{"formula": "K2Sn2O3", "sg": "I2_13, No. 199", "xc": "DFT-r2SCAN", "Vzz at the O nucleus [×10²¹ V/m²]": 9.18, "asymmetry parameter of the electric field gradient at O": 0.01, "O NQCC (absolute value) [MHz]": 5.68, "highest ν_NQR(O) [MHz]": 1.71}
{"formula": "C14H12BrNO4", "sg": "C2, No. 5", "xc": "r2SCAN+rVV10", "Vzz at the N nucleus [×10²¹ V/m²]": 3.07, "asymmetry parameter of the electric field gradient at N": 0.35, "N NQCC (absolute value) [MHz]": 1.52, "highest ν_NQR(N) [MHz]": 1.27, "Vzz at the Br nucleus [×10²¹ V/m²]": 72.1, "asymmetry parameter of the electric field gradient at Br": 0.07}
{"formula": "Y2RuGeSi", "sg": "C2/m, No. 12", "xc": "DFT-r2SCAN", "Vzz at the Ru nucleus [×10²¹ V/m²]": -5.77, "asymmetry parameter of the electric field gradient at Ru": 0.92, "Ru NQCC (absolute value) [MHz]": 64.2, "highest ν_NQR(Ru) [MHz]": 17.2, "Vzz at the Ge nucleus [×10²¹ V/m²]": 8.15, "asymmetry parameter of the electric field gradient at Ge": 0.95}
{"formula": "SrMg2Rh2B", "sg": "P4/mmm", "xc": "DFT-r2SCAN", "Vzz at the Sr nucleus [×10²¹ V/m²]": -4.13, "asymmetry parameter of the electric field gradient at Sr": 0.00, "Sr NQCC (absolute value) [MHz]": 30.5, "highest ν_NQR(Sr) [MHz]": 5.08, "Vzz at the Mg nucleus [×10²¹ V/m²]": -1.58, "asymmetry parameter of the electric field gradient at Mg": 0.00}
{"formula": "Y4GaTe2Se", "sg": "P2/m, No. 10", "xc": "r2SCAN+rVV10", "Vzz at the Ga nucleus [×10²¹ V/m²]": 0.93, "asymmetry parameter of the electric field gradient at Ga": 0.85, "Ga NQCC (absolute value) [MHz]": 3.84, "highest ν_NQR(Ga) [MHz]": 2.14, "Vzz at the Se nucleus [×10²¹ V/m²]": -2.27, "asymmetry parameter of the electric field gradient at Se": 0.34}
{"formula": "Hf4RhGa", "sg": "I422, No. 97", "xc": "DFT-r2SCAN", "Vzz at the Ga nucleus [×10²¹ V/m²]": 5.25, "asymmetry parameter of the electric field gradient at Ga": 0.00, "Ga NQCC (absolute value) [MHz]": 21.7, "highest ν_NQR(Ga) [MHz]": 10.9}
{"formula": "K3WOS3Cl", "sg": "Pca21", "xc": "r2SCAN+rVV10", "Vzz at the W nucleus [×10²¹ V/m²]": -9.24, "asymmetry parameter of the electric field gradient at W": 0.09, "Vzz at the O nucleus [×10²¹ V/m²]": -0.38, "asymmetry parameter of the electric field gradient at O": 0.80, "O NQCC (absolute value) [MHz]": 0.237, "highest ν_NQR(O) [MHz]": 0.065}
{"formula": "Cs2SnBr2Cl2", "sg": "I4/mmm, No. 139", "xc": "r2SCAN+rVV10", "Vzz at the Br nucleus [×10²¹ V/m²]": 10.7, "asymmetry parameter of the electric field gradient at Br": 0.00, "Br NQCC (absolute value) [MHz]": 80.0, "highest ν_NQR(Br) [MHz]": 40.0, "Vzz at the Cl nucleus [×10²¹ V/m²]": 9.61, "asymmetry parameter of the electric field gradient at Cl": 0.14}
{"formula": "Y2NiIr4Si3", "sg": "P-4m2, No. 115", "xc": "DFT-r2SCAN", "Vzz at the Y nucleus [×10²¹ V/m²]": 2.83, "asymmetry parameter of the electric field gradient at Y": 0.44, "Vzz at the Ni nucleus [×10²¹ V/m²]": -0.30, "asymmetry parameter of the electric field gradient at Ni": 0.00, "Ni NQCC (absolute value) [MHz]": 1.18, "highest ν_NQR(Ni) [MHz]": 0.592}
{"formula": "Au8Zn2Al", "sg": "C2/m, No. 12", "xc": "DFT-r2SCAN", "Vzz at the Zn nucleus [×10²¹ V/m²]": -3.75, "asymmetry parameter of the electric field gradient at Zn": 0.80, "Zn NQCC (absolute value) [MHz]": 11.1, "highest ν_NQR(Zn) [MHz]": 3.02, "Vzz at the Al nucleus [×10²¹ V/m²]": 2.16, "asymmetry parameter of the electric field gradient at Al": 0.82}
{"formula": "CH3NH3SnBr3", "sg": "Pm", "xc": "r2SCAN+rVV10", "Vzz at the N nucleus [×10²¹ V/m²]": 1.18, "asymmetry parameter of the electric field gradient at N": 0.23, "N NQCC (absolute value) [MHz]": 0.583, "highest ν_NQR(N) [MHz]": 0.471, "Vzz at the Sn nucleus [×10²¹ V/m²]": -3.28, "asymmetry parameter of the electric field gradient at Sn": 0.32}
{"formula": "La6In5Sn", "sg": "Cmmm, No. 65", "xc": "DFT-r2SCAN", "Vzz at the Sn nucleus [×10²¹ V/m²]": 2.40, "asymmetry parameter of the electric field gradient at Sn": 0.29}